Within one-shot HSE06 on r2SCAN+rVV10 orbitals and geometries, a free-standing slab model of the anatase (I41/amd) TiO$_2$ (101) surface containing 6 cation layers (2×1 cell with bare faces: 1 La substituted for Ti, 1 H_i, 39 Å² cell, dopant layer = 2nd cation layer from the surface) (remark: the same calculation in r2SCAN+rVV10 missed its lab check) is found to have a segregation energy from the film's middle (negative if favorable) of 0.028 eV per La.